{"formula": "Sc4Hf3Os5", "sg": "P4/mmm", "xc": "r²SCAN", "spin polarisation of the current, negative for the minority spin [%]": 0.0}
{"formula": "rock-salt yttrium antimonide", "xc": "r2SCAN+rVV10", "spin polarisation of the current, negative for the minority spin [%]": 0.0}
{"formula": "Tl3Au4Te3", "sg": "P-1", "xc": "r2SCAN+rVV10", "spin polarisation of the current, negative for the minority spin [%]": 0.0}
{"formula": "V3C", "sg": "I-4", "xc": "r²SCAN", "spin polarisation of the current, negative for the minority spin [%]": 0.0}